Computed values

Task: estimate the r2SCAN result for ZrGe2/InGaP2(001).
Answer: interfacial energy per unit area (γ_int) -0.0105 J/m^2

Q: What does r2SCAN give for K/CdZnTe2(110)?
A: The interfacial energy per unit area (γ_int) is -1.89 J/m^2.

Task: estimate the r2SCAN result for Pt2Si/Ge(111).
Answer: interfacial energy per unit area (γ_int) -0.109 J/m^2

Q: What does r2SCAN give for Nb/BAs(110)?
A: The interfacial energy per unit area (γ_int) is 0.314 J/m^2.

Q: What does r2SCAN give for K/Cd2SeTe(110)?
A: The interfacial energy per unit area (γ_int) is -1.85 J/m^2.

Task: estimate the r2SCAN result for Ag/GaSb(110).
Answer: interfacial energy per unit area (γ_int) 0.643 J/m^2

Task: estimate the r2SCAN result for Ho/In2AsP(001).
Answer: interfacial energy per unit area (γ_int) -3.27 J/m^2

Task: estimate the r2SCAN result for Cr3Si on Ga2AsP(110).
Answer: interfacial energy per unit area (γ_int) 1.99 J/m^2